Relaxed structures from a DFT study of N2 adsorbed on bare bixbyite In2O3(111)

They can include metastable forms and reference structures, such as a clean host or a free molecule. Learned potentials proposed many of the starting structures, and made any amorphous part.

A slab (In48N2O72), relaxed in r2SCAN+rVV10 with the first 40 atoms held:
122
Lattice="14.3236 0 0 -7.1618 12.4046 0 0 0 25" pbc="T T F"
O -0.072 6.263 5
O 1.769 9.211 5
O -1.705 9.331 5
O 3.417 6.011 5.369
O -3.668 6.436 5.37
O 0.243 12.359 5.369
O 10.505 0.03 5.508
O 8.788 2.981 5.468
O 1.933 3.287 5.507
O 5.347 3.3 5.468
O 7.343 6.12 5.468
O 9.039 9.083 5.508
In -0.003 8.268 5.784
In 6.966 1.944 5.857
In 9.152 5.06 5.857
In 5.36 5.396 5.857
In -1.804 5.543 5.966
In 3.259 8.071 5.965
In -1.462 11.191 5.966
In 10.611 2.016 6.104
In 3.6 2.203 6.105
In 1.517 5.307 6.093
In 7.268 8.181 6.105
In -3.327 8.433 6.094
In 1.802 11.065 6.093
In 0.326 2.225 6.333
In -5.4 11.005 6.333
In 5.066 11.575 6.333
O 1.904 0.682 6.372
O 12.775 1.308 6.37
O 6.798 10.41 6.373
O 5.116 0.781 6.595
O 11.085 4.04 6.595
O 5.277 7.579 6.595
O -0.346 4.232 6.854
O 3.665 9.989 6.854
O -3.326 10.585 6.854
O 1.596 7.308 7.069
O -1.633 7.364 7.07
O 0.03 10.133 7.069
O 7.218 2.196 7.959
O 5.452 5.05 7.958
O 8.806 5.151 7.959
O 10.517 1.813 8.234
O 3.471 2.385 8.234
O 7.489 8.201 8.234
O 1.929 4.866 8.371
O -3.915 8.295 8.368
O 1.978 11.643 8.371
O 0.309 1.988 8.467
O -5.597 11.139 8.468
O 5.282 11.678 8.468
In 2.046 0.824 8.828
In 5.349 1.289 8.755
In 12.582 1.359 8.831
In 10.528 3.986 8.755
In 5.601 7.123 8.754
In 6.852 10.216 8.833
In -0.003 4.133 8.975
In 7.158 4.133 8.973
In -3.584 10.335 8.974
In 3.58 10.335 8.975
In 1.736 6.908 9.118
In -2.051 7.442 9.117
In 0.307 10.455 9.118
In 8.717 1.143 9.194
In 3.791 4.28 9.193
In 8.97 6.976 9.19
O -0.314 6.28 9.482
O 1.876 8.993 9.482
O -1.568 9.531 9.48
O -1.935 3.4 9.579
O 5.18 9.028 9.579
O -3.251 12.376 9.578
O 6.829 0.064 9.716
O 10.85 5.881 9.712
O 3.8 6.453 9.713
O 5.512 3.114 9.989
O 8.865 3.216 9.989
O 7.096 6.066 9.987
O 1.629 0.903 10.877
O 12.724 0.958 10.88
O 7.132 10.534 10.883
O 0.34 4.036 11.096
O -3.839 10.088 11.093
O 3.493 10.681 11.096
O 9.197 7.482 11.338
O 9.041 0.687 11.355
O 3.234 4.226 11.353
In -0.332 6.042 11.616
O 1.543 6.959 11.581
O -1.91 7.585 11.583
In 2.092 9.097 11.616
In -1.766 9.666 11.613
O 0.359 10.262 11.579
In 7.051 0.084 11.845
In 10.717 6.069 11.842
In 3.708 6.25 11.843
In -1.522 2.96 11.856
In 5.359 9.604 11.857
In -3.84 12.239 11.85
In 11.061 0.194 11.983
In 1.798 2.724 11.981
In 8.628 9.473 11.991
In 8.959 2.871 12.091
In 5.166 3.207 12.09
In 7.353 6.323 12.087
In 7.162 12.401 12.162
O -1.941 4.981 12.441
O 3.816 8.236 12.441
O -1.884 11.586 12.449
O 6.975 2.146 12.481
O 8.972 4.968 12.482
O 5.531 5.286 12.48
O 3.663 1.83 12.579
O 10.902 2.255 12.58
O 6.918 8.311 12.587
O 0.067 2.004 12.948
O -5.46 11.343 12.95
O 5.39 11.459 12.949
N -4.002 8.942 14.283
N -3.384 9.268 15.122

A slab (In48N2O72), relaxed in r2SCAN+rVV10 with the first 40 atoms held:
122
Lattice="14.3236 0 0 -7.1618 12.4046 0 0 0 25" pbc="T T F"
O -0.072 6.263 5
O 1.769 9.211 5
O -1.705 9.331 5
O 3.417 6.011 5.369
O -3.668 6.436 5.37
O 0.243 12.359 5.369
O 10.505 0.03 5.508
O 8.788 2.981 5.468
O 1.933 3.287 5.507
O 5.347 3.3 5.468
O 7.343 6.12 5.468
O 9.039 9.083 5.508
In -0.003 8.268 5.784
In 6.966 1.944 5.857
In 9.152 5.06 5.857
In 5.36 5.396 5.857
In -1.804 5.543 5.966
In 3.259 8.071 5.965
In -1.462 11.191 5.966
In 10.611 2.016 6.104
In 3.6 2.203 6.105
In 1.517 5.307 6.093
In 7.268 8.181 6.105
In -3.327 8.433 6.094
In 1.802 11.065 6.093
In 0.326 2.225 6.333
In -5.4 11.005 6.333
In 5.066 11.575 6.333
O 1.904 0.682 6.372
O 12.775 1.308 6.37
O 6.798 10.41 6.373
O 5.116 0.781 6.595
O 11.085 4.04 6.595
O 5.277 7.579 6.595
O -0.346 4.232 6.854
O 3.665 9.989 6.854
O -3.326 10.585 6.854
O 1.596 7.308 7.069
O -1.633 7.364 7.07
O 0.03 10.133 7.069
O 7.217 2.199 7.958
O 5.453 5.051 7.959
O 8.806 5.154 7.958
O 10.518 1.814 8.233
O 3.471 2.385 8.235
O 7.49 8.201 8.234
O 1.93 4.866 8.371
O -3.914 8.296 8.37
O 1.978 11.642 8.368
O 0.308 1.987 8.468
O -5.597 11.138 8.467
O 5.28 11.679 8.468
In 2.045 0.824 8.83
In 5.347 1.29 8.755
In 12.58 1.359 8.834
In 10.528 3.988 8.754
In 5.602 7.124 8.755
In 6.85 10.216 8.827
In -0.003 4.133 8.975
In 7.159 4.135 8.973
In -3.582 10.336 8.975
In 3.578 10.336 8.974
In 1.736 6.907 9.118
In -2.05 7.443 9.119
In 0.307 10.455 9.117
In 8.716 1.144 9.189
In 3.791 4.28 9.194
In 8.971 6.978 9.193
O -0.314 6.279 9.482
O 1.875 8.992 9.482
O -1.568 9.532 9.482
O -1.936 3.4 9.579
O 5.179 9.028 9.577
O -3.253 12.376 9.579
O 6.827 0.063 9.711
O 10.848 5.882 9.713
O 3.801 6.454 9.715
O 5.512 3.115 9.989
O 8.865 3.221 9.986
O 7.101 6.07 9.989
O 1.627 0.901 10.879
O 12.718 0.958 10.884
O 7.128 10.537 10.876
O 0.34 4.034 11.096
O -3.838 10.087 11.095
O 3.492 10.68 11.094
O 9.041 0.696 11.337
O 3.234 4.226 11.354
O 9.203 7.486 11.352
In -0.331 6.04 11.616
O 1.544 6.959 11.58
O -1.909 7.584 11.579
In 2.091 9.097 11.615
In -1.764 9.667 11.616
O 0.361 10.263 11.582
In 7.057 0.085 11.84
In 10.72 6.064 11.843
In 3.707 6.252 11.844
In -1.526 2.957 11.859
In 5.356 9.606 11.851
In -3.839 12.239 11.855
In 11.049 0.189 11.988
In 1.798 2.724 11.982
In 8.62 9.48 11.981
In 8.959 2.87 12.086
In 5.166 3.206 12.09
In 7.354 6.323 12.09
In 7.158 12.402 12.162
O -1.939 4.978 12.441
O 3.814 8.238 12.446
O -1.88 11.591 12.44
O 6.976 2.145 12.483
O 8.973 4.966 12.48
O 5.531 5.286 12.48
O 3.662 1.831 12.58
O 10.899 2.252 12.589
O 6.914 8.312 12.579
O -5.461 11.339 12.947
O 5.392 11.457 12.949
O 0.066 2.003 12.95
N 2.694 11.789 14.407
N 2.7 11.621 15.486

A slab (In48N2O72), relaxed in r2SCAN+rVV10 with the first 40 atoms held:
122
Lattice="14.3236 0 0 -7.1618 12.4046 0 0 0 25" pbc="T T F"
O -0.072 6.263 5
O 1.769 9.211 5
O -1.705 9.331 5
O 3.417 6.011 5.369
O -3.668 6.436 5.37
O 0.243 12.359 5.369
O 10.505 0.03 5.508
O 8.788 2.981 5.468
O 1.933 3.287 5.507
O 5.347 3.3 5.468
O 7.343 6.12 5.468
O 9.039 9.083 5.508
In -0.003 8.268 5.784
In 6.966 1.944 5.857
In 9.152 5.06 5.857
In 5.36 5.396 5.857
In -1.804 5.543 5.966
In 3.259 8.071 5.965
In -1.462 11.191 5.966
In 10.611 2.016 6.104
In 3.6 2.203 6.105
In 1.517 5.307 6.093
In 7.268 8.181 6.105
In -3.327 8.433 6.094
In 1.802 11.065 6.093
In 0.326 2.225 6.333
In -5.4 11.005 6.333
In 5.066 11.575 6.333
O 1.904 0.682 6.372
O 12.775 1.308 6.37
O 6.798 10.41 6.373
O 5.116 0.781 6.595
O 11.085 4.04 6.595
O 5.277 7.579 6.595
O -0.346 4.232 6.854
O 3.665 9.989 6.854
O -3.326 10.585 6.854
O 1.596 7.308 7.069
O -1.633 7.364 7.07
O 0.03 10.133 7.069
O 7.218 2.197 7.959
O 5.453 5.051 7.959
O 8.806 5.154 7.957
O 10.517 1.814 8.233
O 3.472 2.384 8.235
O 7.489 8.202 8.235
O 1.93 4.865 8.37
O -3.916 8.296 8.369
O 1.977 11.643 8.368
O 0.309 1.987 8.468
O -5.598 11.139 8.468
O 5.28 11.68 8.468
In 2.046 0.824 8.83
In 5.35 1.288 8.758
In 12.581 1.361 8.83
In 10.528 3.988 8.754
In 5.601 7.125 8.755
In 6.849 10.218 8.829
In -0.002 4.133 8.975
In 7.159 4.134 8.972
In -3.584 10.336 8.974
In 3.577 10.336 8.973
In 1.737 6.907 9.117
In -2.051 7.443 9.118
In 0.306 10.456 9.12
In 8.716 1.143 9.192
In 3.791 4.279 9.193
In 8.97 6.978 9.192
O -0.314 6.279 9.481
O 1.876 8.992 9.479
O -1.571 9.533 9.479
O -1.936 3.402 9.579
O 5.179 9.029 9.578
O -3.252 12.375 9.578
O 6.83 0.065 9.72
O 10.847 5.883 9.713
O 3.801 6.453 9.714
O 5.513 3.115 9.987
O 8.866 3.222 9.986
O 7.1 6.07 9.988
O 1.63 0.902 10.88
O 12.723 0.961 10.88
O 7.125 10.541 10.879
O 0.341 4.035 11.096
O -3.841 10.087 11.094
O 3.49 10.682 11.095
O 9.048 0.695 11.341
O 3.236 4.225 11.353
O 9.201 7.487 11.352
In -0.332 6.042 11.615
O 1.544 6.957 11.579
O -1.91 7.585 11.579
In 2.089 9.095 11.612
In -1.767 9.668 11.613
O 0.358 10.257 11.573
In 10.719 6.065 11.843
In 3.708 6.25 11.843
In 7.066 0.079 11.857
In -1.523 2.96 11.857
In 5.353 9.607 11.854
In -3.836 12.239 11.855
In 11.058 0.197 11.978
In 1.8 2.724 11.983
In 8.618 9.482 11.981
In 8.96 2.873 12.085
In 5.17 3.206 12.088
In 7.353 6.324 12.089
In 14.321 -0.001 12.163
O -1.939 4.98 12.442
O 3.813 8.236 12.442
O -1.881 11.588 12.445
O 6.978 2.15 12.483
O 8.973 4.969 12.481
O 5.531 5.287 12.48
O 3.665 1.832 12.582
O 10.901 2.256 12.587
O 6.913 8.314 12.579
O 0.068 2.004 12.949
O -5.462 11.341 12.948
O 5.385 11.462 12.948
N 0.778 12.17 14.444
N 0.841 12.201 15.534

A slab (In48N2O72), relaxed in r2SCAN+rVV10 with the first 40 atoms held:
122
Lattice="14.3236 0 0 -7.1618 12.4046 0 0 0 25" pbc="T T F"
O -0.072 6.263 5
O 1.769 9.211 5
O -1.705 9.331 5
O 3.417 6.011 5.369
O -3.668 6.436 5.37
O 0.243 12.359 5.369
O 10.505 0.03 5.508
O 8.788 2.981 5.468
O 1.933 3.287 5.507
O 5.347 3.3 5.468
O 7.343 6.12 5.468
O 9.039 9.083 5.508
In -0.003 8.268 5.784
In 6.966 1.944 5.857
In 9.152 5.06 5.857
In 5.36 5.396 5.857
In -1.804 5.543 5.966
In 3.259 8.071 5.965
In -1.462 11.191 5.966
In 10.611 2.016 6.104
In 3.6 2.203 6.105
In 1.517 5.307 6.093
In 7.268 8.181 6.105
In -3.327 8.433 6.094
In 1.802 11.065 6.093
In 0.326 2.225 6.333
In -5.4 11.005 6.333
In 5.066 11.575 6.333
O 1.904 0.682 6.372
O 12.775 1.308 6.37
O 6.798 10.41 6.373
O 5.116 0.781 6.595
O 11.085 4.04 6.595
O 5.277 7.579 6.595
O -0.346 4.232 6.854
O 3.665 9.989 6.854
O -3.326 10.585 6.854
O 1.596 7.308 7.069
O -1.633 7.364 7.07
O 0.03 10.133 7.069
O 7.217 2.198 7.959
O 5.455 5.05 7.958
O 8.806 5.152 7.958
O 10.516 1.814 8.233
O 3.471 2.385 8.235
O 7.49 8.202 8.234
O 1.93 4.867 8.369
O -3.913 8.296 8.371
O 1.977 11.645 8.369
O 0.309 1.987 8.467
O -5.597 11.137 8.468
O 5.281 11.679 8.467
In 2.045 0.824 8.829
In 5.348 1.29 8.755
In 12.581 1.359 8.828
In 10.527 3.987 8.754
In 5.603 7.124 8.754
In 6.85 10.217 8.83
In -0.004 4.135 8.973
In 7.159 4.134 8.973
In -3.582 10.335 8.975
In 3.579 10.337 8.973
In 1.734 6.909 9.121
In -2.048 7.44 9.12
In 0.306 10.456 9.117
In 8.716 1.143 9.192
In 3.791 4.282 9.191
In 8.971 6.978 9.193
O -0.316 6.277 9.487
O 1.877 8.997 9.476
O -1.568 9.53 9.483
O -1.937 3.4 9.576
O 5.18 9.029 9.578
O -3.252 12.376 9.579
O 6.828 0.065 9.713
O 10.847 5.882 9.713
O 3.804 6.453 9.71
O 5.511 3.115 9.988
O 8.865 3.216 9.988
O 7.101 6.069 9.988
O 1.627 0.901 10.879
O 12.723 0.959 10.878
O 7.126 10.54 10.88
O 0.339 4.031 11.089
O -3.839 10.086 11.096
O 3.493 10.684 11.094
O 9.04 0.689 11.352
O 3.233 4.227 11.351
O 9.203 7.486 11.353
In -0.321 6.035 11.629
O 1.549 6.963 11.554
O -1.902 7.581 11.591
In 2.091 9.098 11.611
In -1.765 9.664 11.618
O 0.359 10.263 11.579
In 7.051 0.085 11.842
In -1.526 2.958 11.845
In 10.72 6.064 11.842
In 3.706 6.253 11.839
In 5.355 9.607 11.855
In -3.839 12.239 11.855
In 11.059 0.195 11.982
In 1.798 2.725 11.975
In 8.62 9.481 11.982
In 8.958 2.871 12.09
In 5.165 3.208 12.089
In 7.353 6.323 12.09
In 14.321 0 12.164
O -1.944 4.974 12.437
O 3.813 8.238 12.443
O -1.883 11.589 12.441
O 6.973 2.147 12.479
O 8.971 4.967 12.48
O 5.529 5.288 12.48
O 3.66 1.833 12.579
O 10.901 2.255 12.58
O 6.915 8.313 12.58
O -5.462 11.341 12.948
O 5.388 11.462 12.949
O 0.066 2.009 12.95
N 0.521 5.084 14.287
N 0.422 4.624 15.273
